Formula	Method	Remark	Result
Fm-3m Au(110) on Pnma Bi2S3(100)	r2SCAN+rVV10	this method failed a lab check: work of separation	work of separation W_sep 0.78 J/m²
arsenic pentoxide (101) grown on gallium fluoride (0001)	r2SCAN+rVV10	-	work of separation W_sep 0.37 J/m²; closest atomic contact across the interface 1.46 angstrom; interface dipole Δ -1.86 eV
silver indium telluride (110) grown on cubic carbon(100)	r2SCAN+rVV10	-	work of separation W_sep 1.77 J/m²; closest atomic contact across the interface 2.12 angstrom; interface dipole Δ -1.37 eV
R-3c Fe2O3(01-12) on Pnma LaFeO3(110)	r2SCAN+rVV10	-	work of separation W_sep 1.52 J/m²; closest atomic contact across the interface 1.91 angstrom; interface dipole Δ 1.21 eV
titanium aluminide (101) bonded to baddeleyite-type zirconia(111)	r2SCAN+rVV10	this method failed a lab check: a work of adhesion's change between two substrates	work of separation W_sep 1.69 J/m²; effective work of adhesion min(W_sep, 2γ_metal) 1.69 J/m²; contact angle (CA) 100 deg
Cd2GeAs4(100) grown on hexagonal zinc sulfide (10-10) [4H polytype]	r2SCAN+rVV10	-	work of separation W_sep 1.00 J/m²; closest atomic contact across the interface 2.44 angstrom; interface dipole Δ -0.32 eV
Pm-3m LaPd3(100) on I4/mcm Mo2B(211)	r2SCAN+rVV10	-	work of separation W_sep 4.07 J/m²; closest atomic contact across the interface 2.20 angstrom; V_CPD 0.04 eV
tin monoxide (001) grown on CaGe2O5(010)	r2SCAN+rVV10	-	work of separation W_sep 0.48 J/m²; closest atomic contact across the interface 2.25 angstrom; interface dipole Δ 0.04 eV